Calculated properties

According to transition-state theory on rev-vdW-DF2//r2SCAN+rVV10 (no better than guessing on published processes), the initial uptake of MoCl5 after the inhibitor 3-hexyne (100 Pa; a layer with a one-molecule gap in each cell wherever it stays) on bare Co(0001) versus amorphous SiO2 with 4.1 OH per nm² (precursor at 10 Pa) (remark: this method missed its lab check on sticking probabilities; first steps on ideal surfaces, not a film's selectivity; one patch of a glass that a learned potential made; the limits are for a further step that takes 1 s or no time; the slab has a lower form; this approach missed its lab check on selectivity; uptake on Co(0001) may be too high; uptake on SiO2 may be too low) has a lower limit of log10 of the uptake-rate ratio Co(0001)/SiO2 at 400 °C of 1.2, a lower limit of log10 of the uptake-rate ratio Co(0001)/SiO2 at 550 °C of -1.5, an upper estimate of log10 of the uptake rate on Co(0001) relative to SiO2 at 400 °C of 2.5 and an upper estimate of log10 of the uptake rate on Co(0001) relative to SiO2 at 550 °C of 2.8.